Calculated properties

Crystal  System  Theory  Remark  La segregation energy with respect to the middle of the slab (negative values favour segregation) [eV per La]
a free-standing (001) film of 6 cation layers cut from monoclinic (P21/c) Hf0.5Zr0.5O2  Hf and Zr in alternate planes, 2×1 cell, bare, doped with 1 La for Hf and 1 interstitial H per 53 Å² cell, dopants in the outermost cation layer at the face with the lower vacuum level before doping  r2SCAN+rVV10  this method missed its lab check  -2.700